Calculated properties

Crystal	Symmetry	System	Method	NQCC of ¹¹⁵In [MHz]	Integrated spin magnetization in the atom's Voronoi volume [electrons]
bixbyite In₂O₃	-	Ni_In defect, charge 0, spin 1/2, on the In site with 6 O at a mean 2.18 Å, about Ci symmetry, nucleus: In with 6 O at 2.11 to 2.25 Å, 3.79 Å from the atom with the most spin, mean of 2 alike	r2SCAN on HSE06 geometries	-132	0.001
indium gallium zinc oxide (InGaZnO₄)	P2/m	Mn_Ga defect, Ga and Zn ordered in rows, charge 0, spin 2, about Cs symmetry, nucleus: In with 6 O at 2.15 to 2.27 Å, 3.66 Å from the atom with the most spin	DD-PBE0 on HSE06 geometries	216	0.002